Computed values

With r2SCAN-D4/SMD//B3LYP-D4, we obtain for the aqueous cleavage of the Ge-O bond of Ge(OH)3-OGe(OH)3 (a cluster model of GeO2) by H3PO4 (4 further explicit waters, etchant at 1 mol/L, associative path) (remark: this method missed its lab check; the change with temperature is unreliable) a log10 of the reaction rate per bond in 1/s from the Eyring equation at 80 °C with 1 M etchant of 7.8 and a log10 of the reaction rate per bond in 1/s from the Eyring equation at 160 °C with 1 M etchant of 6.3.

Calculations on the post-reaction complex for the gas-phase ligand metathesis TiBr$_{4}$ + Ga(CH$_{3}$)$_{3}$ → Ti(CH$_{3}$)Br$_{3}$ + Ga(CH$_{3}$)$_{2}$Br (multiplicity = 1) with ωB97M-V//ωB97X-D3(BJ) (remark: not checked against measurements) yield a H$_{rel}$ (298 K, separated reactants as zero) of -56.5 kJ/mol.

Calculations on ZnO:Be (8.33 cat%), layered hexagonal structure with the layers fixed flat (epitaxial constraint: wurtzite-phase (0001), biaxial strain -2%, single quasirandom configuration, Zn$_{44}$Be$_{4}$O$_{48}$) with HSE06 on r2SCAN+rVV10 geometries (remark: this method missed its lab check) yield a calculated band-gap energy (counting any defect levels) of 2.88 eV.

With DFT-r2SCAN, we obtain for a suspended (111)-oriented film, 3.07 nm in thickness, of ScAl$_{3}$ (Pm$\bar{3}$m, #221) (13 layers of atoms, upper face decorated with ordered oxygen adatoms (3.5 nm⁻²), J ∥ [10$\bar{1}$], T = 300 K, decomposed by projected weight in spheres around the atoms) a layer-resolved ballistic conductance fraction (layer 12 from the top, mixed Al–Sc plane) of 8.4 % and a layer-resolved ballistic conductance fraction (layer 13 from the top, mixed Al–Sc plane) of 8.8 %.

Calculations on the reaction Ru(cyclo[CH2CHCHCHCHCH])(PhEt)* → Ru(PhEt)* + cyclo[CH2CHCHCHCHCH]* on Ru(10-11) (PhEt: ethylbenzene) with harmonic transition-state theory on optB88-vdW//rev-vdW-DF2 (remark: the same calculation in rev-vdW-DF2 missed its lab check on barriers; the saddle is mainly another motion than the bond's breaking) yield a log10 of the reverse rate constant in s⁻¹ at 300 °C, per site at unit coverages of 8.1.

With DFT-r2SCAN, we obtain for the (Si$_\text{In}$ + N$_\text{P}$) complex in zinc blende InP (charge +1, C3v symmetry, local vibrational mode: the 4th highest of 6, mostly of atoms other than the defect's Si and N, 2-fold degenerate, in a phonon gap) (remark: its lab check passed, but had no case like this) a change in harmonic vibrational frequency on ¹⁵N labelling of the ¹⁴N atom of the defect of -0.3 cm⁻¹.

With DD-r2SCAN, we obtain for the (Mg$_\text{Ga}$ + Cl$_\text{O}$) complex in beta-Ga$_{2}$O$_{3}$ (minimum-energy configuration at every charge state) (remark: not checked against measurements) a relaxation volume for q = +1, E$_{F}$ at the VBM of 13.4 Å³ and a defect relaxation volume in charge state +1 at E$_{F}$ = E$_{CBM}$ of 20.6 Å³.

Calculations on an ordinary bond between two As atoms in the near-interface region of Al$_{2}$O$_{3}$ on (001)-oriented, As-terminated GaAs (1.0 Å deep in GaAs, interface 1, top As-terminated GaAs(001)/Al$_{2}$O$_{3}$ interface) with DFT-HSE06 (remark: one site in one model; one charge is only metastable; this method missed its lab check) yield a thermodynamic charge-state transition energy (0/-1) from the valence band top of GaAs of 1.53 eV.